Calculated properties

r²SCAN molecular dynamics run on H/Si0.5Ge0.5(100)-(2×1) at a coverage of 1 H per dimer atom, recoil ejection of Ge from the surface, kick along the outward normal to Ge, 3 Ge-Ge and 1 Ge-Si bonds to the surface, 2.66 Å below the highest atom, 1.22 nm² cell at 0 K, one trajectory at 11.21 eV recoil finished: instantaneous Ek of Ge in the surface-normal direction at 9.7 fs = 9.95 eV, instantaneous Ek of Ge in the surface-normal direction at 20.75 fs = 7.75 eV, instantaneous Ek of Ge in the surface-normal direction at 32.67 fs = 6.48 eV, instantaneous Ek of Ge in the surface-normal direction at 43.49 fs = 5.85 eV, instantaneous Ek of Ge in the surface-normal direction at 56.69 fs = 5.22 eV, instantaneous Ek of Ge in the surface-normal direction at 72.09 fs = 4.37 eV